Computed values

According to r²SCAN, NaBC in P63/mmc has a heat of formation of -0.17 eV/atom.
At the r²SCAN+D3(BJ) level, Hf2TaNbS4Se4 in C2/m shows a heat of formation of -1.36 eV/atom.
According to HSE, MoZn7 in Fm-3m (remark: doubtful: it includes the strain energy of another functional's geometry) has a heat of formation of 0.02 eV/atom.
At the GGA-PBEsol level, TiSiO4 in I-4m2 shows a heat of formation of -2.96 eV/atom.